With DFT (LDA), we obtain for SnSiGe<sub>2</sub> (space group P3m1, trigonal) a formation energy of 0.1 eV/atom.
With DFT-PBEsol, we obtain for L12 Ni<sub>3</sub>Pt a density of states within about 0.2 eV of the Fermi level of 1.666 states/eV per atom, a mean Fermi velocity of 2.510 10⁵ m/s, a spin polarisation near the Fermi level of -66.16 % and a largest spin moment on one atom of 0.730 μB.